DFT results

oxygen vacancy in low-density amorphous InGaZnO₄ (5.53 g/cm³), 168-atom sample no. 1 by HSE06 (relaxed in HSE06) + transition-state theory with r²SCAN prefactors (remark: a learned potential made the glass; not checked against measurements) => activation energy of diffusion for the defect in the +2 charge state, 100–400 °C 1.45 eV, log10 of the Arrhenius prefactor of the diffusivity in cm²/s for charge +2 between 100 and 400 °C -1.7
bare Ru(0001), reaction SiH2Cl* → SiH2* + Cl* (further dissociation; following SiH2Cl2 → SiH2Cl* + Cl*; the grafted Si is bonded to three Ru of the surface), 1.01 nm² cell by rev-vdW-DF2//r²SCAN+rVV10 (remark: not checked against measurements; a ligand had already left the adsorbed group, unlike in the equation; the starting fragment isn't quite the equation's) => reaction energy ΔE -0.37 eV, reaction energy to the product, at the best site found -0.54 eV